{"compound": "hydroxylated bixbyite In₂O₃(111) surface with 3.4 bridging OH groups per nm²", "system": "surface In atom (bonded to 5 O, and to O of the adsorbate; 1.4 Å below the adsorbate-free surface's top heavy atom; one of 2 alike) beside the adsorbed product of the step OH* + HCOOH → O2CH* + H2O, θ = 0.56 nm⁻²", "method": "HSE06 ΔSCF on r2SCAN+rVV10 geometries", "remark": "its calibration, in a metal, may not carry over; the product may have lower forms", "core-level In 3d5/2 binding energy (from the vacuum level of the adsorbate-free surface, calibrated to one measured line) [eV]": 448.40}
{"compound": "cubic InP", "space_group": "#216", "system": "phosphorus-tin pair (P_In–Sn_In), lowest-energy configuration for each charge state", "method": "HSE06", "remark": "the pair may not be bound", "lowest principal value of the elastic dipole (positive if it expands the crystal) (charge +3, Fermi level at the valence band top) [eV]": -4.1, "middle principal value of the elastic dipole (positive if it expands the crystal) (charge +3, Fermi level at the valence band top) [eV]": -3.7, "highest principal value of the elastic dipole (positive if it expands the crystal) (charge +3, Fermi level at the valence band top) [eV]": -3.4}
{"compound": "the gas-phase reaction Cu(C5Me5) → Cu + C5Me5", "method": "ωB97M-V//PBE0-D3(BJ)", "remark": "not checked against measurements; unsure, as CCSD(T) disagrees", "Gibbs energy of reaction at 700 K and 1 bar [kJ/mol]": 94}
{"compound": "Al solute at the CSL-matched Mo(110)‖Ti(0001) interface", "system": "one solute atom per 1.05 nm², with Ti strained 1.4% and -0.6% to fit a 15:14 surface-cell match at 0.4° rotation", "method": "r²SCAN", "remark": "this method missed its lab check; an idealized interface, with no sites tried inside the Ti; the partner has distorted; a lower, rearranged form isn't counted; may depend strongly on the coverage; the host has moments that may be an artifact", "Rice-Wang change in the work of separation per solute atom (negative if embrittling) (solute on the Ti fracture surface) [eV]": 1.14, "change in the work of separation per area (solute on the Ti fracture surface) [J/m²]": 0.17}
{"compound": "W", "space_group": "Im-3m", "system": "ordered alloy with Cd on 1 of 16 W sites, neutral W15Cd cell of symmetry Pm-3m, in tension along [100], other stresses relaxed", "method": "r²SCAN", "transverse strain (along [010], at 1% tensile strain) [%]": -0.3, "transverse strain (along [010], at 2.5% tensile strain) [%]": -0.7, "transverse strain (along [010], at 5% tensile strain) [%]": -1.4, "transverse strain (along [010], at 7.5% tensile strain) [%]": -2.2, "transverse strain (along [010], at 10% tensile strain) [%]": -3.1, "transverse strain (along [010], at 12.5% tensile strain) [%]": -4.0}
{"compound": "beta-Ga₂O₃", "system": "iron-tin pair (Fe_Ga–Sn_Ga), charge +1, spin 5/2, on the Ga site with 6 O at a mean 2.00 Å and the Ga site with 6 O at a mean 2.00 Å, about C1 symmetry, nucleus: Sn with 6 O at 2.01 to 2.10 Å, part of the defect, 3.19 Å from the atom with the most spin", "method": "r2SCAN on HSE06 geometries", "net spin on the atom (in its Voronoi cell) [electrons]": 0.001}
{"compound": "TaN(100) (cubic, clean, distorted)", "system": "C atom (bonded to 2 H and C, and to Ta of the surface; one of 2 alike) of intact adsorbed C2H4, θ = 0.65 nm⁻²", "method": "RPBE ΔSCF on r2SCAN+rVV10 geometries", "remark": "not checked against measurements; the thin slab distorts; the surface is metastable, as it has a lower form; the slab is probably too thin, so it may be 0.4 eV off", "core-level C 1s binding-energy shift (relative to C bonded to 2 H and C in gaseous C2H4, after adding the adsorbate-free surface's work function) [eV]": -4.41}
{"compound": "amorphous In-Ga-Zn-O (In:Ga:Zn = 2:3:1)", "system": "O atom (bonded to 2 In and 1 Ga; 2.85 Å from the defect) at an O vacancy (charge +2; the missing O was bonded to 2 In, 1 Ga and 1 Zn; nearest metals In at 2.3 Å, Zn at 2.3 Å, In at 2.9 Å, Ga at 2.9 Å and Ga at 3.4 Å)", "method": "r²SCAN", "remark": "such values missed their lab check; a learned potential made the glass", "quadrupole coupling C_Q of ¹⁷O [MHz]": 5.10, "field-gradient asymmetry η": 0.70}